First-principles data

* P4Se2S3 [C2/c], on the lattice of As4Se2S3: rev-vdW-DF2 energy at which optical absorption first reaches 10 per micrometre 1.375 eV, reflectance R at λ = 589 nm 32.58 %, real part of the complex refractive index at 589 nm 3.325, real part of the complex refractive index at 193 nm 2.118, k at 193 nm 1.522
* rhombohedral PbGe3Te4 [R3m]: PBEsol energy at which optical absorption first reaches 10 per micrometre 0.966 eV, reflectance R at λ = 589 nm 68.07 %, real part of the complex refractive index at 589 nm 4.564, k at 589 nm 5.121, real part of the complex refractive index at 193 nm 1.024, k at 193 nm 1.903
* tetragonal Ba2Pb4TiO8 [I4/mmm]: DD-r²SCANH energy at which optical absorption first reaches 10 per micrometre 2.788 eV, reflectance R at λ = 589 nm 22.44 %, real part of the complex refractive index at 589 nm 2.794, k at 589 nm 0.124, real part of the complex refractive index at 193 nm 1.913, k at 193 nm 1.331
* orthorhombic Be2Zn2STe3 [Pmm2], at 1.5 GPa: TASK energy at which optical absorption first reaches 10 per micrometre 3.982 eV, reflectance R at λ = 589 nm 19.15 %, real part of the complex refractive index at 589 nm 2.556, k at 589 nm 0.000, real part of the complex refractive index at 193 nm 2.890, k at 193 nm 2.556